Calculated properties

At the r²SCAN level, CuAl<sub>2</sub>Se<sub>3</sub>Cl (Cm) shows a mean electron effective mass of 0.23 m_e. At the GGA-PBEsol level, Mg<sub>2</sub>CdP<sub>2</sub> (P3m1) (remark: without LO-TO splitting) shows a highest zone-center phonon frequency of 314 cm-1.